DFT results

The ligand transfer F* + WCl6 → Cl* + WFCl5, which hands Cl to a top Zn atom (originally bonded to 4 F and 1 O) on surface-fluorinated wurtzite ZnO(101̄0), θ(F) = 11.9 nm⁻² (surface area of 1.34 nm² per cell) was studied in transition-state theory on RPBE//r2SCAN+rVV10 (remark: r2SCAN+rVV10 missed its lab check on barriers; the surface is metastable, as it has a lower form; this method's largest rise lies between other states), where its log10 of the rate of crossing the barrier in s⁻¹ (from the gas at 1 Torr, per free site, 150 °C) equals -17.7, its log10 of the rate of crossing the barrier in s⁻¹ (from the gas at 1 Torr, per free site, 250 °C) equals -14.2 and its log10 of the rate of crossing the barrier in s⁻¹ (from the gas at 1 Torr, per free site, 350 °C) equals -11.8.
The reaction O-Si(SiCl3)Cl2* + glycol → O-Si(SiCl3)Cl(OCH2CH2OH)* + HCl (co-reactant's ligand exchange; following O-H* + Si2Cl6 → O-Si(SiCl3)Cl2* + HCl; the grafted Si is bonded to one O of the surface; SiCl3 = trichlorosilyl) on low-cristobalite SiO₂(101) carrying 4.9 single (Q³) SiOH groups per 100 Å² (in-plane supercell area of 1.63 nm²) was studied in transition-state theory on HSE06-D3(BJ)//r2SCAN+rVV10 (remark: r2SCAN+rVV10 missed its lab check on barriers; a higher saddle may lie on the way), where its log10 of the rate of crossing the barrier in s⁻¹ (from the gas at 1 Torr, per free site, 100 °C) equals 3.1, its log10 of the rate of crossing the barrier in s⁻¹ (from the gas at 1 Torr, per free site, 200 °C) equals 2.1, its log10 of the rate of crossing the barrier in s⁻¹ (from the gas at 1 Torr, per free site, 300 °C) equals 1.4, its log10 of the rate of crossing the barrier in s⁻¹ (from the gas at 1 Torr, per free site, 400 °C) equals 1.0, its log10 of the rate constant of crossing the barrier in s⁻¹ (from the adsorbed state, 100 °C) equals 4.7 and its log10 of the rate constant of crossing the barrier in s⁻¹ (from the adsorbed state, 200 °C) equals 6.3.
Within transition-state theory on rev-vdW-DF2//r2SCAN+rVV10, the etch step (*Ge)(*GeH)2GeH + CF2(g) → (*Ge)(*GeH)GeH-CF2-*GeH (CF2 inserting into the Ge-Ge chain bond) on H-terminated Ge(110) (one H per surface Ge atom) (simulation cell of 1.36 nm²) (remark: r2SCAN+rVV10 missed its lab check on barriers; a barrierless path may exist) is found to have a log10 of the rate of crossing the barrier in s⁻¹ (from the gas at 1 Torr, per free site, 25 °C) of -6.2, a log10 of the rate of crossing the barrier in s⁻¹ (from the gas at 1 Torr, per free site, 250 °C) of -2.9, a log10 of the rate of crossing the barrier in s⁻¹ (from the gas at 1 Torr, per free site, 600 °C) of -1.0 and a log10 of the rate constant of crossing the barrier in s⁻¹ (from the adsorbed state, 25 °C) of 1.9.
Within transition-state theory on r2SCAN+rVV10, the reaction GeH4(g) + H* → GeH3* + H2(g) (exchange with a surface group; the molecule's H atom bonds to the surface group's H atom, and the rest of the molecule stays on the surface) at a surface In atom on H-covered (0001) surface of InN (H on 3 of every 4 surface atoms, 1.30 nm² slab cell) (remark: not checked against measurements) is found to have a log10 of the rate of crossing the barrier in s⁻¹ (from the gas at 1 Torr, per free site, 400 °C) of 1.5, a log10 of the rate of crossing the barrier in s⁻¹ (from the gas at 1 Torr, per free site, 550 °C) of 1.9, a log10 of the rate of crossing the barrier in s⁻¹ (from the gas at 1 Torr, per free site, 700 °C) of 2.1, a log10 of the rate constant of crossing the barrier in s⁻¹ (from the adsorbed state, 400 °C) of 6.4, a log10 of the rate constant of crossing the barrier in s⁻¹ (from the adsorbed state, 550 °C) of 7.3 and a log10 of the rate constant of crossing the barrier in s⁻¹ (from the adsorbed state, 700 °C) of 8.0.
Within transition-state theory on r2SCAN+rVV10, the reaction O-Zr(NMe2)3* + H2O → O-Zr(NMe2)2(OH)* + HNMe2 (co-reactant's ligand exchange; following O-H* + Zr(NMe2)4 → O-Zr(NMe2)3* + HNMe2; the grafted Zr is bonded to two O of the surface) on hydroxylated m-HfO₂(1̄11) with 2.3 terminal and 2.3 bridging OH groups per nm² (A = 1.31 nm² per surface cell) (remark: this method missed its lab check on barriers; the barrier may be largely the molecule's release from another site) is found to have a log10 of the rate of crossing the barrier in s⁻¹ (from the gas at 1 Torr, per free site, 400 °C) of 1.3, a log10 of the rate constant of crossing the barrier in s⁻¹ (from the adsorbed state, 100 °C) of -5.1, a log10 of the rate constant of crossing the barrier in s⁻¹ (from the adsorbed state, 200 °C) of -1.3, a log10 of the rate constant of crossing the barrier in s⁻¹ (from the adsorbed state, 300 °C) of 1.2 and a log10 of the rate constant of crossing the barrier in s⁻¹ (from the adsorbed state, 400 °C) of 2.9.
Within transition-state theory on rev-vdW-DF2//r2SCAN+rVV10, the reaction N-SiI3* + NH3 → N-SiI2(NH2)* + HI (co-reactant's ligand exchange; following N-H* + SiI4 → N-SiI3* + HI; the grafted Si is bonded to one NH of the surface) on β-Si₃N₄(0001) terminated with 6.0 NH₂ and 6.0 NH groups per nm² (in-plane supercell area of 1.50 nm²) (remark: r2SCAN+rVV10 missed its lab check on barriers) is found to have a log10 of the rate of crossing the barrier in s⁻¹ (from the gas at 1 Torr, per free site, 100 °C) of -1.2, a log10 of the rate of crossing the barrier in s⁻¹ (from the gas at 1 Torr, per free site, 200 °C) of -0.7, a log10 of the rate of crossing the barrier in s⁻¹ (from the gas at 1 Torr, per free site, 300 °C) of -0.4, a log10 of the rate of crossing the barrier in s⁻¹ (from the gas at 1 Torr, per free site, 400 °C) of -0.1, a log10 of the rate constant of crossing the barrier in s⁻¹ (from the adsorbed state, 100 °C) of 6.1 and a log10 of the rate constant of crossing the barrier in s⁻¹ (from the adsorbed state, 200 °C) of 7.5.
Within transition-state theory on RPBE//r2SCAN+rVV10, the ligand transfer F* + SiHCl(CH3)2 → H* + SiFCl(CH3)2, which hands H to a top Zr atom (originally bonded to 6 F) on β-ZrF₄(100) slab (surface area of 1.54 nm² per cell) (remark: r2SCAN+rVV10 missed its lab check on barriers; a lower path may exist) is found to have a log10 of the rate of crossing the barrier in s⁻¹ (from the gas at 1 Torr, per free site, 150 °C) of -15.8, a log10 of the rate of crossing the barrier in s⁻¹ (from the gas at 1 Torr, per free site, 250 °C) of -12.8 and a log10 of the rate of crossing the barrier in s⁻¹ (from the gas at 1 Torr, per free site, 350 °C) of -10.8.
Within transition-state theory on HSE06-D3(BJ)//r2SCAN+rVV10, the etch step (*Si)2(*SiBr)SiBr + MeOH(g) → (*Si)2(*SiBr)Si(OCH3) + HBr(g) (MeOH replacing Br) on Si(100)-2×1 with the dangling bond of every dimer atom saturated by one Br (simulation cell of 1.18 nm²) (remark: r2SCAN+rVV10 missed its lab check on barriers; this method's largest rise lies between other states) is found to have a log10 of the rate of crossing the barrier in s⁻¹ (from the gas at 1 Torr, per free site, 25 °C) of -11.5, a log10 of the rate of crossing the barrier in s⁻¹ (from the gas at 1 Torr, per free site, 250 °C) of -6.4, a log10 of the rate of crossing the barrier in s⁻¹ (from the gas at 1 Torr, per free site, 600 °C) of -3.5, a log10 of the rate constant of crossing the barrier in s⁻¹ (from the adsorbed state, 25 °C) of -5.2 and a log10 of the rate constant of crossing the barrier in s⁻¹ (from the adsorbed state, 250 °C) of 1.2.
The etch step *AsH + HBr(g) → Br (on 1 In) + *AsH-H (HBr splitting its H-Br bond; once the site has reacted with 1 HBr) on clean In₀.₅Ga₀.₅As(110) (simulation cell of 1.46 nm²) was studied in transition-state theory on rev-vdW-DF2//r2SCAN+rVV10 (remark: not checked against measurements; a barrierless path may exist; a lower path may exist; the alloy is an ordered stand-in), where its log10 of the rate of crossing the barrier in s⁻¹ (from the gas at 1 Torr, per free site, 250 °C) equals 2.8, its log10 of the rate of crossing the barrier in s⁻¹ (from the gas at 1 Torr, per free site, 600 °C) equals 3.1, its log10 of the rate constant of crossing the barrier in s⁻¹ (from the adsorbed state, 25 °C) equals 1.6, its log10 of the rate constant of crossing the barrier in s⁻¹ (from the adsorbed state, 250 °C) equals 6.6 and its log10 of the rate constant of crossing the barrier in s⁻¹ (from the adsorbed state, 600 °C) equals 9.4.